Calculations on a free-standing (101) film of 6 cation layers cut from tetragonal (P42/nmc) HfO2 (indexed on a 3.6 × 3.6 × 5.2 Å cell, 1×2 cell, bare, doped with 1 Si for Hf per 89 Å² cell, dopants in the second cation layer) with PBEsol on r2SCAN+rVV10 geometries (remark: not checked against measurements) yield a solution energy with α-cristobalite consumed and monoclinic HfO₂ released of 0.502 eV per Si and a ΔE_vac(doped) − ΔE_vac(undoped) with ΔE_vac taken as dopant-side face minus far face of -0.01 eV. Calculations on a free-standing (001) slab of polar orthorhombic (Pca21) ZrO₂ with 6 cation layers (polarization axis c, 1×2 in-plane supercell with 2 H⁺ bound to the negatively poled face and 2 OH⁻ to the positively poled face, 1 Si replacing Zr per 53 Å² in the latter's outermost cation layer) with r2SCAN+rVV10 (remark: not checked against measurements) yield a solution energy with α-cristobalite consumed and monoclinic ZrO₂ released of 0.035 eV per Si.